Computed values

Formula & Symmetry & Functional & E_form [eV/atom] & lab value \\
\hline
PdCl2 & P21/c & r2SCAN+rVV10 & -0.64 & PdCl2 (phase not stated): formation enthalpy -41 kcal/mol (298 K) \\
Li2Ni3RuO8 & C2/m & r2SCAN+U & -1.34 & - \\
LuRhIn & Pnma & DFT-r2SCAN & -0.81 & - \\
B19 TiPt & Pmma & DFT-r2SCAN & -1.00 & - \\
NbNi2Be3 & R3m & DFT-r2SCAN & -0.30 & - \\
Y2Ir3Si5 & Ibam & DFT-r2SCAN & -1.05 & - \\
GdCr3Ge2 & P6/mmm & DFT-r2SCAN & -0.24 & - \\
Li3SbTe3 & P31m & r2SCAN+rVV10 & -0.54 & - \\
ThB6 & Pm-3m & DFT-PBE & -0.49 & formation enthalpy -66 kcal/mol (cubic, D2_1 type, 298 K) \\
RbRu3O6 & Cmcm & r2SCAN+rVV10 & -1.21 & - \\
Ti5Si3C & P63/mcm & DFT-r2SCAN & -0.87 & - \\
CsCoFeO4 & P63 & r2SCAN+U & -1.43 & - \\
NaCuBr4 & P-1 & r2SCAN+rVV10 & -0.73 & - \\
Mg3TeSe2 & R3m & HSEsol & -1.26 & - \\
Sr2FeNbO6 & C2/m & DFT-r2SCAN & -2.87 & - \\
Tl2TeBr6 & Fm-3m & r2SCAN+rVV10 & -0.68 & - \\
YbLuBeSi2 & Cmmm & DFT-r2SCAN & -0.48 & - \\
ScTi2Al & Cmcm & DFT-PBE & -0.20 & - \\
MoCo2B4 & Immm & DFT-r2SCAN & -0.34 & - \\
CsAuAs2 & C2/m & r2SCAN+rVV10 & -0.40 & - \\
K2COS2·2H2O & P1 & DFT-r2SCAN & -1.06 & - \\
fcc VH2 & - & DFT-PBE & -0.21 & - \\
LiIrGe4 & I4/mcm & DFT-r2SCAN & -0.24 & - \\
Ta4VSb4 & I4/m & DFT-r2SCAN & -0.17 & - \\
LiMgAlH6 & P21 & DFT-r2SCAN & -0.23 & LiMgAlH6 (P321): formation enthalpy -186.4 kJ/mol, or -0.2147 eV/atom \\
MgTi2O4 & R3m & DFT-r2SCAN & -3.10 & - \\
LiYBe2F8 & I-4m2 & DFT-HSE06 & -3.65 & - \\
BeW3N6 & Pm & DFT-r2SCAN & -0.57 & - \\
Cs4Ni3Cr3S8 & Cmm2 & DFT-PBE & -0.78 & - \\
ThPt2 & Cmcm & DFT-r2SCAN & -1.13 & - \\
NiAu2Zn & P4/mmm & DFT-r2SCAN & -0.12 & - \\
Fe3Pd & Pm-3n & DFT-PBE & 0.07 & - \\